DFT results

We ran DFT (r2SCAN) on LaNiBN in P4/nmm, #129 and found that its lightness (L*) is 66, its colour parameter a* is -1, its CIELAB b* is -4 and its chroma C* is 4.
When Mg5Ag6Au in Immm, #71 is calculated with DFT (r2SCAN), the lightness (L*) is 85, the colour parameter a* is 7, the CIELAB b* is -5 and the chroma C* is 8.
When Sc5SnBi4 in I4/m is calculated with r2SCAN+rVV10, the lightness (L*) is 72, the colour parameter a* is 0.00, the CIELAB b* is -2 and the chroma C* is 2.
We ran DFT (r2SCAN) on BaCaGaGe in Amm2, #38 and found that its lightness (L*) is 72, its colour parameter a* is 1, its CIELAB b* is 3 and its chroma C* is 3.
We ran DFT (r2SCAN) on ScPd5Si in P4/mmm, #123 and found that its lightness (L*) is 82, its colour parameter a* is -3, its CIELAB b* is 1 and its chroma C* is 3.
We ran DFT (r2SCAN) on La2RhIr3Sn4 in P-4m2 and found that its lightness (L*) is 75, its colour parameter a* is 0.00, its CIELAB b* is 3 and its chroma C* is 3.
When SrMg8Ag4 in I4/mmm, #139 is calculated with DFT (r2SCAN), the lightness (L*) is 90, the colour parameter a* is 1, the CIELAB b* is 6 and the chroma C* is 6.
When La3Pd8Au in R3m, #160 is calculated with DFT (r2SCAN), the lightness (L*) is 78, the colour parameter a* is -2, the CIELAB b* is 1 and the chroma C* is 2.
When ZrIrPdIn in F-43m, #216 is calculated with DFT (r2SCAN), the lightness (L*) is 70, the colour parameter a* is 5, the CIELAB b* is -2 and the chroma C* is 5.
When ScCuAuAl in F-43m is calculated with DFT (r2SCAN), the lightness (L*) is 76, the colour parameter a* is 3, the CIELAB b* is 10 and the chroma C* is 11.
We ran DFT (r2SCAN) on Nb4InC2Bi in P-6m2, #187 and found that its lightness (L*) is 77, its colour parameter a* is 1, its CIELAB b* is 1 and its chroma C* is 1.
When Sc2RuZn3 in R-3m, #166 is calculated with DFT (r2SCAN), the lightness (L*) is 79, the colour parameter a* is -2, the CIELAB b* is -2 and the chroma C* is 3.
We ran DFT (r2SCAN) on SrPdAuGe2 in I-4m2, #119 and found that its lightness (L*) is 73, its colour parameter a* is 4, its CIELAB b* is 3 and its chroma C* is 4.
When Sc4NiB14 in P4/mnc, #128 is calculated with DFT (r2SCAN), the lightness (L*) is 73, the colour parameter a* is 1, the CIELAB b* is 7 and the chroma C* is 7.
We ran DFT (r2SCAN) on Y2Fe3Ir in P63/mmc, #194 and found that its lightness (L*) is 77, its colour parameter a* is 4, its CIELAB b* is 0.00 and its chroma C* is 4.
We ran r2SCAN+rVV10 on Ca3AgSn3Bi2 in P-62m, #189 and found that its lightness (L*) is 75, its colour parameter a* is 1, its CIELAB b* is -8 and its chroma C* is 8.